First-principles data

Hf$_2$TiO$_6$ in No. 71 by DFT-r2SCAN (remark: doubtful: it includes the strain energy of another functional's geometry) -> formation energy per atom -3.56 eV atom⁻¹
Ti$_3$Co$_3$GeSi$_2$ in No. 174 by PET-OMat-S (machine-learned potential) -> formation energy per atom -0.73 eV atom⁻¹
ordered Ge$_{2.5}$Si$_{0.5}$N$_4$ in No. 166 by MACE-MPA-0 (machine-learned potential) -> formation energy per atom -0.16 eV atom⁻¹
CaSrRu$_2$O$_6$ in No. 38 by MACE-MPA-0 (machine-learned potential) -> formation energy per atom -1.92 eV atom⁻¹